Computed values

When RaNa2SiS4 [I-42m, tetragonal] is calculated with HSE12s, the optical transition energy (median) is 7.754 eV.

We ran DFT-HSE06 on Mg2AgInS4 [Fmm2, orthorhombic] and found that its optical transition energy (median) is 7.606 eV.

When Ag4SiGeS6 [Cm, monoclinic] is calculated with DFT-HSE06, the optical transition energy (median) is 6.817 eV and the mixing enthalpy with respect to Cmc21 Ag2GeS3 and Cmc21 Ag2SiS3 is 0.105 meV per atom.

We ran DFT-r2SCAN on Sc3InCr2O12 [Amm2] and found that its optical transition energy (median) is 5.772 eV and its mixing enthalpy with respect to I-42m In2CrO6 and I-42m Sc2CrO6 is 8.421 meV per atom.

We ran DD-r²SCANH on CaMgTe2Mo2O12 [P-4, tetragonal] and found that its optical transition energy (median) is 9.171 eV.

When SrCaMg4Al4N8 [P1, triclinic] is calculated with MS2, the optical transition energy (median) is 7.195 eV.

When Zn2SnSiN4 [Pmn2_1, orthorhombic] is calculated with DFT-PBEsol, the optical transition energy (median) is 6.923 eV.

When Mg4CdHg5S2Se8 [Pm] is calculated with DFT-HSE06, the optical transition energy (median) is 5.397 eV.

We ran DFT-HSE06 on Ba4Sr4Cu3AgSb4 [P-43m, cubic] and found that its optical transition energy (median) is 1.208 eV.

We ran r²SCANh on ScInCr2O8 [P-3m1, trigonal] and found that its optical transition energy (median) is 6.417 eV.

We ran DFT-r2SCAN on Sr4PbO6 [R-3c, rhombohedral] and found that its optical transition energy (median) is 8.140 eV.

When InTaO4 [I4_1md, tetragonal] is calculated with MVS, the optical transition energy (median) is 8.256 eV.

When Sr4SnS5 [I4/m, tetragonal] is calculated with DFT (LDA), the optical transition energy (median) is 4.396 eV.

When beta-OsP4 [P-1, triclinic] is calculated with B3LYP, the optical transition energy (median) is 5.748 eV.

When K3NaH4S4 [P1, triclinic] is calculated with DFT-r2SCAN, the optical transition energy (median) is 8.616 eV.

We ran Hartree-Fock on La4SOSe4 [Amm2] and found that its optical transition energy (median) is 11.86 eV.

We ran DFT-HSE06 on CaH4O2Br2 [C2/m] and found that its optical transition energy (median) is 10.19 eV.

When Cu2ZnSiSe4 [Fmm2, orthorhombic] is calculated with HSE03, the optical transition energy (median) is 5.358 eV.

We ran SCAN+rVV10 on Mg2Pb3Se3TeS [Imm2, orthorhombic] and found that its optical transition energy (median) is 3.120 eV.

We ran r²SCAN0 on CdAl4As4S [Cm] and found that its optical transition energy (median) is 6.279 eV.

We ran DFT-HSE06 on Y5BiSc2O12 [P1, triclinic] and found that its optical transition energy (median) is 9.366 eV.

We ran rMGGAC on RbCsAu4AsP [F222] and found that its optical transition energy (median) is 3.100 eV.

When MgSn2O3 [C2/m, monoclinic] is calculated with DFT-r2SCAN, the optical transition energy (median) is 5.123 eV.

We ran HSE06+D3(BJ) on Bi2OS2 [P4/nmm, tetragonal] and found that its optical transition energy (median) is 3.736 eV.